Calculated properties

MgZn$_{2}$O$_{3}$ (magnesium zinc oxide) [No. 8] was studied in PBEsol, where its a-axis length equals 11.76 Å, its lattice parameter b equals 3.255 Å and its c equals 7.634 Å. AlInB$_{4}$N$_{6}$ [No. 8] was studied in PBEsol, where its a-axis length equals 10.64 Å, its lattice parameter b equals 2.761 Å and its c equals 6.666 Å.